Simulation summary

According to ωB97M-V/SMD//B3LYP-D4 with no outer waters, [Ru(C2HO4)(H2O)5]+ (solvent: water) (octahedral, singlet, ligand bound by 1 carboxyl O, protonated at carboxyl O; ligand, in any protonation state: oxalate) has a net atomic charge of ruthenium from intrinsic atomic orbitals of 0.92 e, a Knizia IAO charge on the oxalate ligand of -0.69 e, an average net charge per water ligand from IAO population analysis of 0.16 e and an IAO charge on the most positive H of 0.435 e.